PBEsol on r2SCAN geometries predicts that an extra Ca atom in amorphous Ga2O3 (Fermi level at mid-gap) (remark: not checked against measurements; a learned potential made the glass) has a most stable charge state of 2 e.
DD-PBE0 on r2SCAN geometries predicts that an excess Ca atom in non-crystalline La2O3 (εF = Eg/2, referenced to the VBM) (remark: not checked against measurements; a learned potential made the glass) has a most stable charge state of 2 e.
DD-PBE0 on r2SCAN geometries predicts that an extra Rh atom in amorphous TiSi2O6 (Fermi level at mid-gap) (remark: not checked against measurements; a learned potential made the glass) has a most stable charge state of 1 e.
HSE06 on r2SCAN geometries predicts that Si on As's site at the Ga core of the Lomer edge dislocation in GaAs (F-43m) (Burgers vector 1/2⟨110⟩, line along ⟨110⟩, glide plane (001), core structure: 5/7 ring, one defect per 16.0 Å of line) (remark: not checked against measurements; the crystal between the cell's cores is strongly sheared) has a most stable charge state (at the core, Fermi level 47% of the way up the gap) of -1 e and a most stable charge state (in the bulk, Fermi level 47% of the way up the gap) of -1 e.
HSE06 on r2SCAN geometries predicts that an excess Sn atom in non-crystalline Ta2O5 (εF = Eg/2, referenced to the VBM) (remark: not checked against measurements; a learned potential made the glass) has a most stable charge state of 2 e.
HSE06 on r2SCAN geometries gives C on Si's site at the Si core of the Frank partial of vacancy type in SiC (P63mc) (4H polytype, Burgers vector 1/4[0001], line along ⟨11-20⟩, fault plane (0001), lowest core structure found, one defect per 12.3 Å of line) (remark: not checked against measurements) a most stable charge state (at the core, Fermi level at mid-gap) of 0.00 e, a most stable charge state (in the bulk, Fermi level at mid-gap) of 0.00 e and a transition level above the bulk valence band (+2/0, at the core) of 1.11 eV.
PBEsol on r2SCAN geometries predicts that an excess W atom in non-crystalline Si4O5N2 (εF = Eg/2, referenced to the VBM) (remark: not checked against measurements; a learned potential made the glass; no lower charge was tried) has a most stable charge state of 0.00 e.
HSE06 on r2SCAN geometries predicts that an interstitial Ti in porous organosilicate glass (SiCOH) (methyl:Si ratio 2:3) (εF = Eg/2, referenced to the VBM) (remark: not checked against measurements; the glass is a bond-switching model; a higher charge may be more stable) has a most stable charge state of 1 e.
r2SCAN+rVV10 on r2SCAN geometries predicts that an excess Li atom in non-crystalline TiSi2O6 (εF = Eg/2, referenced to the VBM) (remark: not checked against measurements; a learned potential made the glass) has a most stable charge state of 1 e.
DD-PBE0 on r2SCAN geometries predicts that an excess Ir atom in non-crystalline In2O3 (εF = Eg/2, referenced to the VBM) (remark: not checked against measurements; a learned potential made the glass; no lower charge was tried; the cell was lower at charge 0, +1, +2 and +3, which isn't counted; charge or spin leaves the guest in some cells; an electronic state is unsure) has a most stable charge state of -1 e.
DD-PBE0 on r2SCAN geometries predicts that an excess Ca atom in non-crystalline In2O3 (εF = Eg/2, referenced to the VBM) (remark: not checked against measurements; a learned potential made the glass) has a most stable charge state of 2 e.
PBEsol on r2SCAN geometries gives an excess Ti atom in non-crystalline In2O3 (εF = Eg/2, referenced to the VBM) (remark: not checked against measurements; a learned potential made the glass; the cell was lower at charge +3, which isn't counted) a most stable charge state of 4 e.
DFT (r2SCAN) predicts that an extra W atom in amorphous In2O3 (Fermi level at mid-gap) (remark: not checked against measurements; a learned potential made the glass; the cell was lower at charge +4 and +5, which isn't counted) has a most stable charge state of 6 e.
DD-PBE0 on r2SCAN geometries gives Ni_i in a-SiOCN:H (11% H) (εF = Eg/2, referenced to the VBM) (remark: not checked against measurements; the glass is a bond-switching model) a most stable charge state of 1 e.
PBEsol on r2SCAN geometries gives an excess Ni atom in non-crystalline Y2Si2O7 (εF = Eg/2, referenced to the VBM) (remark: not checked against measurements; a learned potential made the glass) a most stable charge state of 1 e.
HSE06 on r2SCAN geometries gives Au on Ge's site at the Lomer edge dislocation in Ge (Fd-3m) (Burgers vector 1/2⟨110⟩, line along ⟨110⟩, glide plane (001), core structure: 5/7 ring, one defect per 16.1 Å of line) (remark: not checked against measurements; an electronic state is unsure; the crystal between the cell's cores is strongly sheared) a most stable charge state (at the core, Fermi level 12% of the way up the gap) of -1 e, a most stable charge state (in the bulk, Fermi level 12% of the way up the gap) of 1 e, a transition level above the bulk valence band (+1/0, in the bulk) of 0.11 eV, a transition level above the bulk valence band (0/-1, in the bulk) of 0.22 eV, a transition level above the bulk valence band (-1/-2, in the bulk) of 0.61 eV and a transition level above the bulk valence band (-2/-3, in the bulk) of 0.77 eV.
DFT (r2SCAN) gives an excess Rh atom in non-crystalline Si2N2O (εF = Eg/2, referenced to the VBM) (remark: not checked against measurements; a learned potential made the glass; no lower charge was tried) a most stable charge state of -1 e.
DFT (r2SCAN) gives an excess Ir atom in non-crystalline Ga2O3 (εF = Eg/2, referenced to the VBM) (remark: not checked against measurements; a learned potential made the glass) a most stable charge state of 3 e.
PBEsol on r2SCAN geometries predicts that an extra Pt atom in amorphous Si2N2O (Fermi level at mid-gap) (remark: not checked against measurements; a learned potential made the glass; the guest binds to a flaw of the glass in some cells) has a most stable charge state of 0.00 e.
DFT (r2SCAN) predicts that an extra Pt atom in organosilicate glass (SiCOH) with CH2 as a quarter of its bridges (εF = Eg/2, referenced to the VBM) (remark: not checked against measurements; the glass is a bond-switching model) has a most stable charge state of 0.00 e.
DFT (r2SCAN) predicts that an excess W atom in non-crystalline LaAlO3 (εF = Eg/2, referenced to the VBM) (remark: not checked against measurements; a learned potential made the glass) has a most stable charge state of 4 e.
HSE06 on r2SCAN geometries predicts that an excess Rh atom in non-crystalline GeSe (εF = Eg/2, referenced to the VBM) (remark: not checked against measurements; a learned potential made the glass) has a most stable charge state of 1 e.
HSE06 on r2SCAN geometries gives an extra Ir atom in amorphous ZrSiO4 (Fermi level at mid-gap) (remark: not checked against measurements; a learned potential made the glass) a most stable charge state of 1 e.
r2SCAN+rVV10 on r2SCAN geometries gives an interstitial Mg atom in hydrogenated amorphous carbon (a-C:H) containing 36 at.% H (εF = Eg/2, referenced to the VBM) (remark: not checked against measurements; the glass is a bond-switching model; no lower charge was tried) a most stable charge state of 0.00 e.